DFT results

Sn2Sb2Se5 in C2/m, monoclinic | r2SCAN+rVV10 | energy of formation -0.31 eV/atom; vs measured: Sn2Sb2Se5 (phase not stated): formation enthalpy = -0.3899 eV/atom (298 K, EMF)
Ga3PTe3 in C2221 | HSE | energy of formation -0.41 eV/atom
Rh6TlAs4 in P-6m2, hexagonal | r²SCAN | energy of formation -0.42 eV/atom
Nb3N4 in Pm-3m, cubic | r²SCAN | energy of formation -1.08 eV/atom
Ru2TiGe in Fm-3m | GGA-PBE | energy of formation -0.68 eV/atom
potassium bromide (KBr) in P63/mmc, hexagonal, non-spin-polarized | r²SCAN | energy of formation -1.92 eV/atom; vs measured: KBr (NaCl type, Fm-3m): formation enthalpy = -94.12 kcal/mol (298 K)
BaYInTe3 in Imm2 | GGA-PBE | energy of formation -1.22 eV/atom
PdCu2H2 in I-4m2, tetragonal | r²SCAN | energy of formation 0.07 eV/atom
KLiPo in P4/nmm, tetragonal | r2SCAN+rVV10 | energy of formation -1.10 eV/atom
ordered Sr0.5Ca0.5TiO3 in Pmn21, orthorhombic, non-spin-polarized | r2SCAN+rVV10 | energy of formation -3.51 eV/atom
CsRbPt in P63/mmc, hexagonal | r2SCAN+rVV10 | energy of formation -0.02 eV/atom
YAg2In in Fm-3m | r²SCAN | energy of formation -0.41 eV/atom
sodium hexafluoroyttrate (Na3YF6) in Fm-3m, cubic | r2SCAN+rVV10 | energy of formation -3.38 eV/atom
La2AlCl in R-3m, rhombohedral | r2SCAN+rVV10 | energy of formation -1.08 eV/atom
ordered K0.5Na0.5LiSO4 in P-3m1, trigonal | r2SCAN+rVV10 | energy of formation -1.96 eV/atom
HfIrSn4 in P4/nbm | GGA-PBEsol | energy of formation -0.25 eV/atom
YPtAl in P-62m | r²SCAN | energy of formation -1.21 eV/atom
CaZnGa in Imm2, orthorhombic | GGA-PBEsol | energy of formation -0.45 eV/atom
ordered Cs0.2Na0.2Li0.6Cl in Pmc21, orthorhombic | r²SCAN | energy of formation -2.09 eV/atom
CaPd2Sn2 in P-4m2, tetragonal | GGA-PBEsol | energy of formation -0.24 eV/atom
Rb2TlAgBr6 in P21/c | r2SCAN+rVV10 | energy of formation -1.17 eV/atom
Tl5Ag(PO4)2 in P1, triclinic | r2SCAN+rVV10 | energy of formation -1.59 eV/atom
KNa2Au3Bi2 in R-3m, rhombohedral | r2SCAN+rVV10 | energy of formation -0.36 eV/atom
Cu2ZnSiSe4 in Pmn21 | r²SCAN | energy of formation -0.49 eV/atom